- substitutional Ge on the Al site at the Σ3 (111)[1-10] symmetric tilt grain boundary of CsCl-type RhAl, most stable site, one solute atom per 0.61 nm²: r²SCAN nearest Al neighbour distance from the Ge solute 2.42 Å, nearest Rh neighbour distance from the Ge solute 2.48 Å, Voronoi volume of the Ge solute 13.6 Å3